Calculated properties

Calculations on BaCa3Zn2N2As2 (space group Pm) with HSE06 yield a Ba-site bond length averaged over the 2 nearest neighbours of 2.732 angstrom.